reaction Rh(CH2CHCHCH2)(Cp)* → Rh(Cp)* + CH2CHCHCH2* on Rh(111) precovered with 10.2 O per nm², slab cell with a surface area of 1.57 nm²
functional: rev-vdW-DF2
remark: DFT didn't follow the whole path
Rh–C distance in the transition state, breaking bond: 3.07 angstrom
absolute value of the transition-state imaginary frequency, frozen slab: 37 cm^-1
net Bader charge of the adsorbate at the transition state: 1.21 e
ZPE(TS) − ZPE(reactant state): 0.00 eV

bixbyite In₂O₃ in Ia3̄, Mg–Mo defect pair (Mg_In–Mo_In), charge +2, on the In site with 6 O at 2.18 Å and the In site with 6 O at 2.13 to 2.23 Å, atom: Mg with 6 O at 2.03 to 2.51 Å, part of the defect
functional: HSE06 ΔSCF on r²SCAN geometries
remark: such values missed their lab check, which had only other elements; the frozen core may make Mg's shifts 10 to 20% too large
Mg 2p core-level binding energy shift relative to substitutional Mg on the In site in charge state -1: 1.32 eV